Calculated properties

formula & space group & case & functional & result \\
\hline
tetragonal As$_{12}$P$_4$Si$_9$Te$_4$Zn$_{10}$ & I$\bar{4}$, #82 & gap: HSE06, wavelength: 800, thickness: 500 & r2SCAN with spin-orbit coupling, by independent particles and with the shift to HSE06's gap & polarization anisotropy of the absorption onset with spin-orbit coupling 0.04 eV; linear absorption coefficient at a wavelength of 800 nm including spin-orbit effects 0 per μm; solar cell efficiency limit η$_{max}$ at 500 nm absorber thickness including spin-orbit interaction 17.8 %; ion-clamped dielectric constant (independent-particle approximation, SOC included) 10.09 \\
orthorhombic Al$_2$GaSi$_3$Tc$_3$ & Pmmn, #59 & gap: HSE06, wavelength: 1550, thickness: 500 & r2SCAN with spin-orbit coupling, by independent particles and with the shift to HSE06's gap & polarization anisotropy of the absorption onset with spin-orbit coupling 0.17 eV; linear absorption coefficient at a wavelength of 1550 nm including spin-orbit effects 0 per μm; solar cell efficiency limit η$_{max}$ at 500 nm absorber thickness including spin-orbit interaction 17.6 %; ion-clamped dielectric constant (independent-particle approximation, SOC included) 15.90 \\